[PBEsol] tetragonal Cs2LiInCl4 (P4mm, no. 99), in the Cs2LiAgCl4 lattice: average nearest-neighbor distance = 2.675 Å, ⟨d_NN⟩ (In site, 5-fold coordination) = 2.838 Å
[HSE06@PBE] monoclinic HfZrGe4Si2O16 (C2/m, no. 12), (001) biaxial strain, ε = -2.25%: computed band gap E_g = 3.83 eV
[SevenNet-0+D3(BJ) (machine-learned potential)] orthorhombic NaPF4 (Cmcm, no. 63): enthalpy of formation = -2.33 eV atom⁻¹
[PET-MAD-S 1.6 (machine-learned potential)] monoclinic Ga4P3F3 (C2, no. 5): shear modulus (VRH average) = 28.51 GPa, Hill-averaged Young's modulus = 73.08 GPa, isotropic Poisson ratio (VRH) = 0.281, polycrystalline longitudinal sound velocity = 4.726 km s⁻¹, polycrystalline transverse sound velocity = 2.606 km s⁻¹, Debye temperature derived from elastic moduli = 336.5 K
[PBE] tetragonal LaFePtGe2 (I-4m2, no. 119), (001) biaxial strain, ε = -3%: computed band gap E_g = 0.00 eV
[PBE] CdInAlO4 (R3m), +2% uniaxial strain along [0001] (remark: doubtful): distance from aluminum to the furthest atom in its first coordination sphere = 1.935 Å
[PBEsol] rhombohedral CSi3 (R3m, no. 160), (0001) biaxial strain, ε = +1.2%: atomic volume = 14.6 Å3/atom
[PBE0] rhombohedral In5PAs4 (R3m, no. 160): computed band gap E_g = 1.25 eV
[PBE] hexagonal Sc2TaAsN4 (P-6m2, no. 187), in the Sc2TaSbN4 lattice: average nearest-neighbor distance = 2.269 Å, ⟨d_NN⟩ (As site, 6-fold coordination) = 2.378 Å
[GLLB-SC] orthorhombic SiGe3O8 (Immm, no. 71), (001) biaxial strain, ε = -3%: computed band gap E_g = 4.79 eV
[HSE06] trigonal Ge2Sc2Te5 (P-3m1, no. 164), +2% equibiaxial strain in (0001), other strain components zero: computed minimum direct band gap = 1.123 eV
[PBE+D3(BJ)] monoclinic AgInCl4 (C2/m, no. 12), (100) biaxial strain, ε = -0.75% (remark: without LO-TO splitting): highest Γ-point phonon frequency = 282 cm⁻¹